| Compound | Symmetry | Case | Theory | Result | experiment |
|---|---|---|---|---|---|
| orthorhombic HfZrN2Br2 | Pmm2, no. 25 | - | PBE+D3(BJ) | cell parameter a 3.578 angstrom; lattice parameter b 4.106 angstrom; lattice constant c 8.643 angstrom; mass density 5.984 g/cc; avg. NN distance r_NN 2.334 angstrom; average distance from Zr to its 4 nearest neighbors 2.142 angstrom | - |
| tetragonal CoNiAl2 | P4/mmm, no. 123 | - | PBEsol | cell parameter a 2.827 angstrom; lattice constant c 5.755 angstrom; mass density 6.194 g/cc; avg. NN distance r_NN 2.457 angstrom; shortest interatomic distance d_min 2.451 angstrom | - |
| gallium nitride | - | - | PBEsol | cell parameter a 3.181 angstrom; lattice constant c 5.184 angstrom | a = 3.189, c = 5.185 Å (300 K) |
| LaNi2Si2 | - | (100) film, thickness ≈ 8 Å, indices referred to the ordered cell | PBEsol | cell parameter a 4.076 angstrom; lattice parameter b 9.552 angstrom; avg. NN distance r_NN 2.402 angstrom; out-of-plane distance between the outermost atoms 6.205 angstrom | - |